Task: estimate the r²SCAN result for ScTiPt$_6$ in P4/mmm.
Answer: EFG V$_{zz}$ (Sc) 0.36 ×10²¹ V/m², electric field gradient asymmetry η at the scandium nucleus 0.00, absolute value of the nuclear quadrupole coupling constant of scandium 1.90 MHz, highest ν$_{NQR}$(Sc) 0.407 MHz, EFG V$_{zz}$ (Ti) -0.38 ×10²¹ V/m² and electric field gradient asymmetry η at the titanium nucleus 0.00